First-principles data

Calculations on intermetallic LaMg6Ag (R-3m) with r²SCAN yield a mean Bader charge (La) of 0.87 e, a mean Bader charge (Mg) of 0.28 e and a mean Bader charge (Ag) of -2.56 e.
With r²SCAN, we obtain for Nb4VNi4P4 (niobium vanadium nickel phosphide) (I4/m) a mean Bader charge (Nb) of 1.13 e, a mean Bader charge (V) of 0.76 e, a mean Bader charge (Ni) of -0.10 e and a mean Bader charge (P) of -1.23 e.
Calculations on MgCoAs2O7 (P21/c) with r²SCAN+U yield a mean Bader charge (Mg) of 1.78 e, a mean Bader charge (Co) of 1.47 e, a mean Bader charge (As) of 2.88 e and a mean Bader charge (O) of -1.29 e.
Calculations on intermetallic La13Sc3 (Amm2) with r²SCAN yield a mean Bader charge (La) of 0.01 e and a mean Bader charge (Sc) of -0.01 e.